DFT results

Calculations on KCoO2 (P4/nmm) with r2SCAN (remark: not the ground state) yield a largest spin moment on one atom of 2.802 μB.
Calculations on Li2BaSrAs2 (P-3m1) with r2SCAN yield a density of 4.232 g/cm³, a mean distance to the nearest neighbour of 2.873 Å, a lattice constant a of 4.558 Å, a lattice constant c of 8.477 Å and a mean distance from the As site to its 3 nearest neighbours of 2.633 Å.